Calculated properties

When monoclinic ordered BaZnSe₁.₅S₀.₅ in C2/m is calculated with r²SCAN, the ΔE vs. Pm order is 0.988 meV per atom.
When BaSrH2Br4 in P1 (P1 order with 58% unlike pairs) is calculated with r²SCAN, the ΔE vs. Pm order is 5.574 meV per atom.
We ran vdW-DF2 on monoclinic La2 Na1 S1 Se3 Tl1 in C2/m (C2/m order with 42% unlike pairs) (remark: doubtful: it includes the strain energy of another functional's geometry) and found that its ΔE vs. Pm order is 7.212 meV per atom.
When triclinic cobalt ruthenium nickel silicide Co₃RuNi₄Si₄ in P-1 is calculated with r²SCAN, the ΔE vs. Pm order is 33.74 meV per atom.
We ran MACE-MPA-0 (machine-learned potential) on orthorhombic ordered Mg₀.₅Zn₀.₅O in Pmn2₁ and found that its ΔE vs. Pm order is 1.856 meV per atom.
We ran MS-B86bl on rhombohedral ordered NaSbSe₀.₅S₁.₅ in R-3m (remark: doubtful: it includes the strain energy of another functional's geometry) and found that its ΔE vs. Pm order is 3.453 meV per atom.
We ran r²SCAN on Mo2Se3Te in Cm (remark: doubtful: it includes the strain energy of another functional's geometry) and found that its ΔE vs. Pm order is 25.88 meV per atom.
We ran Hartree-Fock on triclinic ordered RbKAgAs₀.₅P₀.₅ in P1 (P1 order with 50% unlike pairs) (remark: doubtful: it includes the strain energy of another functional's geometry) and found that its ΔE vs. Pm order is 0.329 meV per atom.